Calculated properties

K3U3GeS8 (space group R-3m) by r²SCAN+rVV10 => U local moment 2.14 μ_B
ScPuCl5 (space group C2/c) by r²SCAN+rVV10 => hole effective mass along [101] 2.1 m_0, hole effective mass along the b axis 42 m_0
Na3SiH7 (space group C2/m) by HSE06 => calculated minimum vertical gap between the valence and conduction bands 4.03 eV, calculated band gap in the presence of spin-orbit coupling 3.49 eV
Sr3GaAs3 (space group Pnma) by r²SCAN+rVV10 => occupied As 4p band center relative to the valence band maximum -1.51 eV
RbLiHgBr4 (space group P21/m) by HSE06 => calculated energy gap 3.30 eV
Ca2Ir3As4 (space group Fmmm) by r²SCAN => average volume per atom 19.6 Å^3/atom
YVO3 (space group P63cm) by r²SCAN+U => hole effective mass in the ab plane 7.9 m_0, hole effective mass along [001] 45 m_0
TbCo2Si2 (space group I4/mmm) by r²SCAN => modulus of rigidity (G) 109 GPa, tensile modulus 265 GPa, Poisson coefficient 0.22, volumetric mass density 7.64 g/cm³, hydrostatic bulk modulus 158 GPa, universal elastic anisotropy index 0.22
WFeB2 (space group Amm2) by r²SCAN => W 5d orbital occupancy per atom 5.0, mean energy of the filled tungsten 5d states measured from the Fermi level -4.18 eV, Fe 3d orbital occupancy per atom 6.7, mean energy of the filled iron 3d states measured from the Fermi level -3.24 eV, B 2p orbital occupancy per atom 2.6, mean energy of the filled boron 2p states measured from the Fermi level -5.81 eV
SrCo2O4 (space group Pmmn) by r²SCAN+U => minimum cobalt–oxygen bond distance d_min 1.89 Å, minimum strontium–oxygen bond distance d_min 2.38 Å
Rb2Sc2HfTe6 (space group C2/m) by r²SCAN+rVV10 => me* (DOS) 1.9 m_0, conduction band effective density of states Nc at 300 K 6.5e+19 per cm³, energy separation to the next conduction band 0.10 eV, hole effective mass mp* 0.38 m_0, hole DOS effective mass 1.0 m_0, effective DOS Nv (T = 300 K) 2.6e+19 per cm³
Ta4Rh5Ir (space group P-1) by r²SCAN => calculated energy gap 0.00 eV